Computed values

Q: What does r2SCAN give for La3YRh8 in R3m?
A: The unscreened intraband plasma energy is 3.46 eV, the lowest principal unscreened plasma frequency is 3.30 eV, the lowest-energy plasmon is 10.17 eV, the −ε′/ε″ (633 nm) is 0.41, the solar absorptivity of the opaque material is 36 % and the light transmittance τv of a 10 nm layer is 22 %.

Task: estimate the r2SCAN result for NbCoRhZn in F-43m.
Answer: unscreened intraband plasma energy 2.46 eV, lowest-energy plasmon 15.36 eV, solar absorptivity of the opaque material 45 %, light transmittance τv of a 10 nm layer 15 % and average interband ε₂ between 800 and 2500 nm 29

Task: estimate the r2SCAN result for cubic YNi4Cd in F-43m.
Answer: unscreened intraband plasma energy 3.39 eV, lowest-energy plasmon 8.78 eV, −ε′/ε″ (633 nm) 0.66, solar absorptivity of the opaque material 37 %, light transmittance τv of a 10 nm layer 30 % and average interband ε₂ between 800 and 2500 nm 52

Task: estimate the r2SCAN result for orthorhombic ZrNbCo in Fddd.
Answer: unscreened intraband plasma energy 2.79 eV, lowest principal unscreened plasma frequency 2.45 eV, lowest-energy plasmon 10.23 eV, −ε′/ε″ (633 nm) 0.15, solar absorptivity of the opaque material 35 % and light transmittance τv of a 10 nm layer 17 %